DFT results

[DFT-PBE] Ag3W4 (space group Fmm2), uniaxial strain ε = -1.5% along [001]: atomic volume = 16.6 Å³ per atom
[DFT (LDA)] ScTa (space group P-3m1), using the TiTa cell parameters: density of electronic states g(E) within roughly 0.2 eV on either side of the Fermi level = 1.083 states/eV per atom, average v_F = 2.509 10⁵ m/s
[DFT (LDA)] HgS (space group P63mc), P63mc (form 1) before relaxation: G_VRH = 14.88 GPa, modulus of elasticity (Hill average) = 42.10 GPa, C33 = 100.2 GPa, C44 = 12.00 GPa, polycrystalline transverse sound velocity = 1.366 km s⁻¹, Debye temperature from elastic constants = 159.4 K [experimental value: HgS (cinnabar, P3121): transverse speed of sound = 1.27 km/s; HgS (phase not stated): Debye temperature = 152 K (calorimetric, extrapolated to 0 K)]
[revPBE+D3] Cd3HgSTe3 (space group Ima2): hole effective mass (harmonic mean over directions) = 0.233 m_0